Calculated properties

gas-phase reaction SbH2(NMe2) → SbH3 + MeN=CH2 by PBE0-D3(BJ) (remark: not checked against measurements) => one-step activation enthalpy at 298 K 278.1 kJ/mol, S_TS − S_reactants at 298 K and 1 bar, single step -3 J/(mol K)
gas-phase reaction Si(OiPr)4 + H2S → Si(OiPr)3(SH) + iPrOH by ωB97M(2)//PBE0-D3(BJ) (remark: not checked against measurements; the barrier from the reactants' complex may be much higher) => ΔH‡ (298 K), one step, relative to separated reactants 126.1 kJ/mol
homogeneous gas reaction SnCl4 + SiF2 → Sn(SiClF2)Cl3 (bond insertion) by PW6B95-D3(BJ)//ωB97X-D3(BJ) (remark: the same calculation in ωB97M-V missed its lab check on activation energies) => ΔH‡ (298 K, singlet path, vs. separated reactants) 3.8 kJ/mol
the gas-phase reaction AlH2(N(CH3)2) → AlH3 + CH3NCH2 by optB88-vdW//PBE0-D3(BJ) (remark: the same calculation in ωB97M-V missed its lab check on main-group barriers; the saddle lies below the separated products) => ΔH‡(298 K), single step 140.3 kJ/mol
oxygen-transfer redox reaction RhCl3(g) + N2O(g) → RhOCl3(g) + N2(g) by PW6B95-D3(BJ)//ωB97X-D3(BJ) (remark: the same calculation in ωB97M-V missed its lab check on activation energies; a ground state's spin is unsure) => ΔH‡ (298 K, singlet path, vs. separated reactants) 105.3 kJ/mol
gas-phase reaction SnCl3(OEt) → SnCl3(OH) + C2H4 by r2SCAN-D4//PBE0-D3(BJ) (remark: not checked against measurements) => one-step activation enthalpy at 298 K 221.5 kJ/mol
gas-phase silylation reaction SiHCl3 + SiH2Cl2 → SiHCl2SiHCl2 + HCl by PBE0-D3(BJ)//ωB97X-D3(BJ) (remark: not checked against measurements) => ΔH‡ (298 K, singlet path, vs. separated reactants) 233.1 kJ/mol
the gas-phase abstraction Ir(EtCp)(chd) + CH3 → Ir(cyclo[C(CHCH3)CHCHCHCH])(chd) + CH4, chd: 1,3-cyclohexadiene by ωB97M-V//ωB97X-D3(BJ) (remark: this method missed its lab check on activation energies) => Δ‡H at 298 K (doublet PES, referenced to separated reactants) 39.0 kJ/mol
gas-phase reaction SiCl3(NEtMe) → SiCl3(NHMe) + C2H4 by PBE0-D3(BJ) (remark: not checked against measurements) => one-step activation enthalpy at 298 K 297.0 kJ/mol, S_TS − S_reactants at 298 K and 1 bar, single step 1 J/(mol K)
the gas-phase reaction Hf(NHEt)(NMe2)3 → Hf(NH2)(NMe2)3 + C2H4 by CCSD(T)//PBE0-D3(BJ) (remark: not checked against measurements) => one-step activation enthalpy at 298 K 274.9 kJ/mol
gas-phase proton-transfer reaction SiHCl3 + CH3OH → SiHCl2OCH3 + HCl by CCSD(T)//ωB97X-D3(BJ) (remark: the same calculation in ωB97M-V missed its lab check on activation energies) => ΔH‡ (298 K, singlet path, vs. separated reactants) 52.8 kJ/mol
vapor-phase conversion of Zn(CH3)2 and OH into Zn(CH2)(CH3) and H2O by an abstraction mechanism by PW6B95-D3(BJ)//ωB97X-D3(BJ) (remark: the same calculation in ωB97M-V missed its lab check on activation energies) => Δ‡H at 298 K (doublet PES, referenced to separated reactants) -19.0 kJ/mol
gas-phase abstraction pathway from B(CH3)3 + H to B(CH2)(CH3)2 + H2 by r2SCAN-D4//ωB97X-D3(BJ) (remark: the same calculation in ωB97M-V missed its lab check on activation energies) => Δ‡H at 298 K (doublet PES, referenced to separated reactants) -4.3 kJ/mol
gas-phase reaction LaMe3 + NH3 → LaMe2(NH2) + CH4 by CCSD(T)//PBE0-D3(BJ) (remark: not checked against measurements; the reactants first form a complex; the barrier from the reactants' complex may be much higher) => ΔH‡ (298 K), one step, relative to separated reactants -41.1 kJ/mol
gas-phase abstraction pathway from AlCl3 + H to AlCl2 + HCl by ωB97M-V//ωB97X-D3(BJ) (remark: this method missed its lab check on activation energies) => Δ‡H at 298 K (doublet PES, referenced to separated reactants) 65.4 kJ/mol
the gas-phase reaction IrCp(chd) + H2 → IrH(chd) + CpH, chd: 1,3-cyclohexadiene by CCSD(T)//PBE0-D3(BJ) (remark: not checked against measurements; the saddle lies below the separated products; oxidative addition wasn't searched) => ΔH‡ (298 K), one step, relative to separated reactants 154.3 kJ/mol
gas-phase reaction Ti(N(CH3)2)4 + Si(OH)(NH2)3 → Ti(OSi(NH2)3)(N(CH3)2)3 + HN(CH3)2, second reactant: a molecular model of a silanol on nitride; surface modeled: silicon nitride by ωB97M-V//ωB97X-D3(BJ) (remark: not checked against measurements) => ΔH‡ (298 K, singlet path, vs. separated reactants) -21.7 kJ/mol
gas-phase reaction AlH2(SiH3) → AlH + SiH4 by r2SCAN-D4//PBE0-D3(BJ) (remark: not checked against measurements) => one-step activation enthalpy at 298 K 165.4 kJ/mol
gas-phase abstraction pathway from Al(CH3)2Cl + H to Al(CH3)2 + HCl by PBE0-D3(BJ)//ωB97X-D3(BJ) (remark: the same calculation in ωB97M-V missed its lab check on activation energies; the saddle lies below the separated products) => Δ‡H at 298 K (doublet PES, referenced to separated reactants) 59.3 kJ/mol
gas-phase reaction Al(CH3)3 + SiH(OSiH3)3 → Al(Si(OSiH3)3)(CH3)2 + CH4, second reactant: a molecular model of a hydride; surface modeled: silica by r2SCAN-D4//ωB97X-D3(BJ) (remark: not checked against measurements) => ΔH‡ (298 K, singlet path, vs. separated reactants) 115.2 kJ/mol
gas-phase reaction Mo(Me-amd)3 + NH3 → Mo(NH2)(Me-amd)2 + HMe-amd, Me-amd: N,N'-dimethylacetamidinato by ωB97M-V//PBE0-D3(BJ) (remark: not checked against measurements; the saddle lies below the separated products; the reactants first form a complex; the barrier from the reactants' complex may be much higher) => ΔH‡ (298 K), one step, relative to separated reactants -15.8 kJ/mol, G_TS − ΣG(separated reactants) at 298 K and 1 bar, one step 37 kJ/mol, G_TS − ΣG(separated reactants) at 500 K and 1 bar, one step 72 kJ/mol, G_TS − ΣG(separated reactants) at 700 K and 1 bar, one step 106 kJ/mol
gas-phase reaction AlH2F → AlH + HF by ωB97M(2)//PBE0-D3(BJ) (remark: not checked against measurements) => one-step activation enthalpy at 298 K 334.9 kJ/mol
oxidative addition MoI4(g) + NH3(g) → MoH(NH2)I4(g) by PBE0-D3(BJ)//ωB97X-D3(BJ) (remark: the same calculation in ωB97M-V missed its lab check on activation energies) => ΔH‡ (298 K, singlet path, vs. separated reactants) 149.3 kJ/mol
gas-phase reaction NiHBr → Ni + HBr by PBE0-D3(BJ) (remark: not checked against measurements; the saddle lies below the separated products) => one-step activation enthalpy at 298 K 155.9 kJ/mol, S_TS − S_reactants at 298 K and 1 bar, single step 0 J/(mol K)